r2SCAN+rVV10 predicts that SrLaAsO (space group Pmc2$_1$) has an electron density of states mass of 0.35 m_e, an effective density of conduction states at 300 K of 5.2e+18 per cm³, a distance to the next conduction band of 1.01 eV, a hole mass of 0.37 m_e, a hole density of states mass of 1.3 m_e and an effective density of valence states at 300 K of 3.6e+19 per cm³.